Q: What does DFT-PBE give for Au3CuSn4 intermetallic (space group P-3m1, #164) (remark: doubtful: it includes the strain energy of another functional's geometry)?
A: The formation energy per atom is -0.1 eV atom⁻¹.

Task: estimate the DFT (r2SCAN) result for sodium vanadium niobium oxide (Na2VNbO6) (space group Fm-3m, #225).
Answer: formation energy per atom -2.6 eV atom⁻¹

Task: estimate the rSCAN result for ordered InSe0.75S0.25 (space group P3m1, #156) (remark: doubtful: it includes the strain energy of another functional's geometry).
Answer: formation energy per atom -0.7 eV atom⁻¹

Task: estimate the SCAN result for V3MoO6 (space group R3) (remark: doubtful: it includes the strain energy of another functional's geometry).
Answer: formation energy per atom -2.4 eV atom⁻¹

Task: estimate the SevenNet-0 (machine-learned potential) result for ordered Sc0.5Al0.5N (space group P4/mmm, #123).
Answer: formation energy per atom -1.5 eV atom⁻¹

Task: estimate the DFT-PBE result for Ta3MnRu4C2 (space group P4/mbm).
Answer: formation energy per atom -0.2 eV atom⁻¹

Q: What does PBE+D3(BJ) give for LiInNCl (space group R3m, #160)?
A: The formation energy per atom is -0.7 eV atom⁻¹.

Task: estimate the DFT (r2SCAN) result for Y3C2I (space group P-3m1, #164).
Answer: formation energy per atom -0.9 eV atom⁻¹